Computed values

## Hf4NbC4 [I4/m], (001) biaxial strain, ε = -1%
PBEsol results
density of states N(E) averaged over approximately E_F ± 0.2 eV: 0.444 states/eV per atom
strain energy per atom: 4.231 meV per atom
average in-plane normal stress (+ tensile, − compressive): -4.989 GPa

## gamma-MoC [P-6m2], -2% [1-100] uniaxial strain
r2SCAN results
density of states N(E) averaged over approximately E_F ± 0.2 eV: 0.194 states/eV per atom
mean Fermi speed: 5.805 10⁵ m/s
strain energy per atom: 7.744 meV per atom
σ_uniaxial (tensile > 0): -12.04 GPa